Computed values

| crystal | symmetry | case | theory | change of ¹⁹F's mean shielding with volume [ppm per %] | largest span of ¹⁹F's shielding [ppm] |
|---|---|---|---|---|---|
| BaPdF4 | I4/mcm | element: F | r2SCAN-L | 2.77 | 541 |